Compound	Space group	Theory	Result
Ir₃Ga	Pm3̄m	rev-vdW-DF2	elastic constant C44 133.7 GPa; ν (Hill average) 0.361; vL (polycrystal) 4.636 km s⁻¹; aggregate shear-wave velocity VS 2.162 km s⁻¹; ΘD (elastic) 297.7 K
dhcp Pd	P6₃/mmc	GFN1-xTB (tight binding)	elastic constant C44 14.83 GPa
Hg₃Zn₃STe₅	P3m1	Stillinger-Weber (force field)	elastic constant C44 16.39 GPa; ν (Hill average) 0.349; vL (polycrystal) 3.170 km s⁻¹; aggregate shear-wave velocity VS 1.525 km s⁻¹; ΘD (elastic) 165.8 K
Ir6AgNi	P-6m2	MACE-MPA-0 (machine-learned potential)	elastic constant C44 72.81 GPa; ν (Hill average) 0.346; vL (polycrystal) 4.719 km s⁻¹; aggregate shear-wave velocity VS 2.292 km s⁻¹; ΘD (elastic) 315.5 K